Calculated properties

| formula | space group | case | theory | result |
|---|---|---|---|---|
| Ba2CoAuN | P4/mmm | (100) surface, ending in half a plane of BaAu over BaCoN | DFT (r2SCAN) | sphere-integrated magnetisation of the outermost cobalt atoms 1.42 μB |
| intermetallic NiCu2Zn5 | I4/mmm, tetragonal | (114) slab, top layer NiCu2Zn5, then NiCu2Zn5 | DFT (r2SCAN) | directionally averaged tensile surface stress 3.2 N/m |
| RbCdI2Cl | P21/m, monoclinic | - | r²SCAN+rVV10 | energy above hull (E_hull) 48 meV atom⁻¹; cohesive energy (E_coh) 2.60 eV per atom; D_calc 4.27 g/cm3; formation energy per atom including spin-orbit coupling -1.312 eV per atom |
| Ta2MoO6 (tantalum molybdenum oxide) | C2/m, monoclinic | (310) slab, top layer O, then O, TaO and Mo | DFT (r2SCAN) | directionally averaged tensile surface stress -1.6 N/m |